DFT results

Nb single atom on pristine 1T-phase HfS₂ monolayer, free-standing by r2SCAN+rVV10 (remark: this method missed its lab check; may not be converged) → E_ads at the most favorable site, referenced to the isolated atom, positive for binding 4.44 eV, energy at the top of the pass-through barrier, relative to the atom far from the sheet -1.34 eV, lowest-energy-site energy with respect to bulk niobium 2.32 eV, energy change on moving one Nb atom from the bulk to the transition state for crossing the sheet 5.42 eV
one Ti adatom on freestanding perfect 1H-MoS₂ monolayer with the in-plane lattice expanded by 4% biaxially by r2SCAN+rVV10 (remark: this method missed its lab check; may not be converged) → E_ads at the most favorable site, referenced to the isolated atom, positive for binding 2.95 eV, energy at the top of the pass-through barrier, relative to the atom far from the sheet -2.06 eV, lowest-energy-site energy with respect to bulk titanium 1.93 eV, energy change on moving one Ti atom from the bulk to the transition state for crossing the sheet 2.82 eV
Cu (No. 225), pair of substitutional Ag and Cl atoms on the Cu sublattice, 3.50 Å pair in a 108-site cell, parent sites 3.57 Å apart, 4 host atoms common to both first shells by r2SCAN (remark: this method missed its lab check on indium's pairs in Cu and Ag) → binding energy (positive for attraction) 0.054 eV
one strontium atom on a free-standing graphene sheet with a double-vacancy defect by HSE06+rVV10 on r2SCAN+rVV10 geometries (remark: the same calculation in r2SCAN+rVV10 missed its lab check) → E_ads at the most favorable site, referenced to the isolated atom, positive for binding 3.22 eV, energy at the top of the pass-through barrier, relative to the atom far from the sheet 1.76 eV, energy at the most stable site relative to an adatom on the pristine sheet -2.20 eV, energy at the through-sheet saddle point with respect to an adatom on the defect-free sheet 2.78 eV
one Pd adatom on freestanding perfect 1H-WSe₂ monolayer with the in-plane lattice expanded by 4% biaxially by RPBE on r2SCAN+rVV10 geometries (remark: the same calculation in r2SCAN+rVV10 missed its lab check) → E_ads at the most favorable site, referenced to the isolated atom, positive for binding 1.43 eV, energy at the top of the pass-through barrier, relative to the atom far from the sheet 1.16 eV
Al (No. 225), pair of substitutional ruthenium (replacing aluminum) and interstitial oxygen atoms, 3.37 Å pair in a 108-site cell, 2 host atoms common to both first shells, O–Al coordination number 4 by r2SCAN (remark: not checked against measurements; may not be converged with the k-mesh) → binding energy (positive for attraction) 0.066 eV
Ru (No. 194), pair of substitutional titanium atoms on the Ru sublattice, 3.76 Å pair in a 96-site cell, parent sites 3.79 Å apart, 4 host atoms common to both first shells by RPBE on rescaled r2SCAN geometries (remark: the same calculation in r2SCAN missed its lab check on indium's pairs in Cu and Ag) → binding energy (positive for attraction) -0.045 eV
Li adatom on freestanding pristine h-BN monolayer, biaxially stretched by 4% by r2SCAN+rVV10 (remark: this method missed its lab check) → E_ads at the most favorable site, referenced to the isolated atom, positive for binding 0.16 eV, energy at the top of the pass-through barrier, relative to the atom far from the sheet 4.89 eV, lowest-energy-site energy with respect to bulk lithium 1.47 eV, energy change on moving one Li atom from the bulk to the transition state for crossing the sheet 6.52 eV
Ag adatom on freestanding pristine h-BN monolayer, biaxially stretched by 2% by r2SCAN+rVV10 (remark: this method missed its lab check) → E_ads at the most favorable site, referenced to the isolated atom, positive for binding 0.30 eV, energy at the top of the pass-through barrier, relative to the atom far from the sheet 8.26 eV, lowest-energy-site energy with respect to bulk silver 2.86 eV, energy change on moving one Ag atom from the bulk to the transition state for crossing the sheet 11.43 eV
Sb single atom on pristine 1T-phase HfSe₂ monolayer, free-standing by RPBE on r2SCAN+rVV10 geometries (remark: the same calculation in r2SCAN+rVV10 missed its lab check; may not be converged) → E_ads at the most favorable site, referenced to the isolated atom, positive for binding 0.03 eV, energy at the top of the pass-through barrier, relative to the atom far from the sheet 2.27 eV
one Zr atom on free-standing monolayer 1H-TaS2 with one Ta vacancy by rev-vdW-DF2 (remark: the same calculation in r2SCAN+rVV10 missed its lab check) → E_ads at the most favorable site, referenced to the isolated atom, positive for binding 12.49 eV, energy at the top of the pass-through barrier, relative to the atom far from the sheet -8.86 eV, lowest-energy-site energy with respect to bulk zirconium -6.14 eV, energy change on moving one Zr atom from the bulk to the transition state for crossing the sheet -2.51 eV, energy at the most stable site relative to an adatom on the pristine sheet -5.02 eV, energy at the through-sheet saddle point with respect to an adatom on the defect-free sheet -1.39 eV
isolated Ru atom on a suspended pristine GaSe monolayer by r2SCAN+rVV10 (remark: this method missed its lab check) → E_ads at the most favorable site, referenced to the isolated atom, positive for binding 5.05 eV, energy at the top of the pass-through barrier, relative to the atom far from the sheet -1.30 eV, lowest-energy-site energy with respect to bulk ruthenium 1.63 eV, energy change on moving one Ru atom from the bulk to the transition state for crossing the sheet 5.38 eV